Simulation summary

According to DFT-LDA, Mo2Ta2W (C2/m, no. 12) (+1% biaxial strain in the (001) plane) has a density of states within about 0.2 eV of the Fermi level of 0.490 states/eV per atom.
According to rev-vdW-DF2, moschelite (HgI) (I4/mmm) (-0.75% uniaxial strain along [100]) has a mean electron effective mass of 0.18 m_e.
According to DFT (PBEsol), BiSbSe4Tl2 (C2/m, no. 12) (+2% biaxial strain in the (010) plane) has a longest distance from Se to its first shell of neighbours of 3.279 Å and a strain normal to the (010) plane of -1.340 %.
At the DFT (PBEsol) level, Ge3SiSn2 (Cm, no. 8) shows a calculated band gap of 0.00 eV.
At the DFT (PBE) level, AuNi2 (I4/mmm, no. 139) (spins alternating (110) planes) shows a largest spin moment on one atom of 0.000 μB.
According to SevenNet-0 (machine-learned potential), Hf2MgO5 (Cmcm, no. 63) has a shear modulus (Hill average) of 59.15 GPa, a Young's modulus (Hill average) of 155.6 GPa, a Poisson's ratio (Hill average) of 0.316, a longitudinal speed of sound in a polycrystal of 5.565 km/s, a transverse speed of sound in a polycrystal of 2.888 km/s and an elastic Debye temperature of 404.1 K.
According to DFT (PBEsol), Cr3CuZn4 (Im-3m, no. 229) has a volume of 13.1 Å³/atom.
According to DFT (PBE), CsGeClI2 (Pmmm) has a transverse speed of sound in a polycrystal of 1.485 km/s and an elastic Debye temperature of 144.7 K.